Compound	Symmetry	Case	Functional	Theoretical VBM–CBM gap [eV]
triclinic In<sub>5</sub>Os(BO<sub>3</sub>)<sub>6</sub>	P-1	-	HSE	2.22
monoclinic Ti<sub>12</sub>Ta<sub>12</sub>CuC<sub>12</sub>	Pm	nonmagnetic calculation	r²SCAN	0.00
orthorhombic LaTa<sub>2</sub>VO<sub>9</sub>	Pna2<sub>1</sub>	-	HSE	3.44
orthorhombic Bi<sub>3</sub>Ni<sub>2</sub>CoO<sub>8</sub>	Pmc2<sub>1</sub>	-	HSE	2.55
triclinic Ca<sub>2</sub>MgMoO<sub>6</sub>	P-1	-	HSE	3.69
Mg2Mn3O8	P4332	-	HSE	3.69
KTi3Sn2Sb3	No. 191	-	HSE	0.00
tetragonal RbNaIn<sub>2</sub>Te<sub>4</sub>	P4/mcc	-	r2SCAN+rVV10	1.11